{"compound": "Cd3Mg3S2Se4", "space_group": "P3m1", "system": "-2% [11-20] uniaxial strain", "method": "DFT-HSE06", "average transverse strain [%]": 0.678}
{"compound": "Sn3SeTe2", "space_group": "I4/mmm", "system": "+1.5% uniaxial strain along [001]", "method": "DFT-r2SCAN", "average transverse strain [%]": -0.092}
{"compound": "Cu8V", "space_group": "I4/mmm", "system": "+3% [001] uniaxial strain", "method": "DFT-PBEsol", "remark": "not the ground state", "average transverse strain [%]": -1.206}
{"compound": "InPt3", "space_group": "I4/mmm", "system": "+2.4% [110] uniaxial strain", "method": "DFT-r2SCAN", "average transverse strain [%]": -0.918}
{"compound": "O4Te3U4", "space_group": "I4/mmm", "system": "+3% [001] uniaxial strain", "method": "DFT-PBEsol", "average transverse strain [%]": -0.780}
{"compound": "BaCu2O2", "space_group": "I41/amd", "system": "+2% [001] uniaxial strain", "method": "DFT-HSE06", "average transverse strain [%]": -0.952}
{"compound": "H-phase AlCTi2", "system": "-2% [0001] uniaxial strain", "method": "DFT-r2SCAN", "average transverse strain [%]": 0.343}
{"compound": "AsPd2Rh2Sb", "space_group": "P4mm", "system": "+1% [110] uniaxial strain", "method": "DFT-r2SCAN", "average transverse strain [%]": -0.279}
{"compound": "Bi2GeHg", "space_group": "I-42d", "system": "+0.8% [110] uniaxial strain", "method": "DFT-r2SCAN", "average transverse strain [%]": -0.278}
{"compound": "O4SnSr2", "space_group": "P42/ncm", "system": "-0.5% [001] uniaxial strain", "method": "DFT-HSE06", "average transverse strain [%]": 0.178}
{"compound": "layered perovskite K2O7SrTa2", "system": "-1% [110] uniaxial strain", "method": "DFT-HSE06", "average transverse strain [%]": 0.292}
{"compound": "Li2NaRh3S6", "space_group": "R-3", "system": "-0.8% [0001] uniaxial strain", "method": "DFT-HSE06", "average transverse strain [%]": 0.138}